Compound	Space group	Case	Theory	Atomic volume [Å^3/atom]
ScSbSe2	P21/m, monoclinic	-	r²SCAN+rVV10	27.6
InAuMgS2	C2/m, monoclinic	-	r²SCAN+rVV10	19.9
Ga3Ge2	C2/m, monoclinic	-	r²SCAN	21.0
Sc3MgGeN5	P3m1, trigonal	-	r²SCAN	11.7
Fr8Te3	Pm-3m, cubic	-	r²SCAN+rVV10	68.0
Fe2ZnS4	I-42m, tetragonal	-	r²SCAN	20.4
TiCr2AlN4	Imma, orthorhombic	-	r²SCAN	8.9
Sn2La2O5	P21/m, monoclinic	-	r²SCAN+rVV10	17.6
LiAl(CO3)2·10H2O	P-1	-	r²SCAN+rVV10	7.6
SnSr3OSe4	Pna21, orthorhombic	-	r²SCAN	26.5
Hf2ON2	Immm, orthorhombic	-	HSE	13.6
Pt9Si	Cmcm, orthorhombic	-	r²SCAN	15.4
NbRuSrBaO6	Fddd, orthorhombic	-	r²SCAN	13.1
RuScAu2O6	P-1, triclinic	-	r²SCAN	16.6
CrP2N4	P2/c	-	r²SCAN+rVV10	14.9
InSi6	P-3m1	-	r²SCAN	20.5
Mn5Si2B	I4/mcm, tetragonal	-	r²SCAN	11.5
Ca9SiSb2N2	P-3m1	-	r²SCAN	24.7
Mn2Mg3O5	R-3m, rhombohedral	-	r²SCAN+U	10.0
Ta37Ni26Ga15	C2/m	no spin	r²SCAN	14.4
FeRu3	P-6m2	-	r²SCAN	13.2
TiLu2O5	Pnma, orthorhombic	-	r²SCAN+U	12.8
Ra2SiO4	Pnma, orthorhombic	-	r²SCAN	17.2
ordered W0.5Mo0.5S4	Pc, monoclinic	-	r²SCAN+D4	23.4
Sr4ZnO5	Pmn21	-	r²SCAN	16.1
ScCuLa2S5	Cmc21, orthorhombic	treated as non-magnetic	r²SCAN+rVV10	20.9
NiZn3S5	P21, monoclinic	-	r²SCAN+rVV10	18.0
OsTiScO6	P42nm, tetragonal	-	r²SCAN+U	11.1
SnGaF7	C2221, orthorhombic	-	r²SCAN+U+rVV10	11.9
Ga5CuO8	P21/m, monoclinic	treated as non-magnetic	r²SCAN	10.5
SmPd2Al2	P4/nmm	-	r²SCAN	18.8
OsBa2C2	Cmc21, orthorhombic	-	r²SCAN	23.1